{"formula": "4H-CSi", "case": "pair made of carbon-site boron and silicon-site beryllium, lowest-energy configuration for each charge state", "xc": "DFT (r2SCAN)", "remark": "not checked against measurements", "relaxation volume (charge -2, Fermi level at the valence band top) [Å³]": 4.1, "relaxation volume (charge -2, Fermi level at the conduction band bottom) [Å³]": 3.4, "slope of the formation energy with tensile biaxial strain in the (001) plane (charge -2, Fermi level at the valence band top) [meV/%]": -22, "slope of the formation energy with tensile strain under uniaxial stress along [100] (charge -2, Fermi level at the valence band top, minimum over orientations) [meV/%]": -38, "slope of the formation energy with tensile strain under uniaxial stress along [100] (charge -2, Fermi level at the valence band top, maximum over orientations) [meV/%]": 6}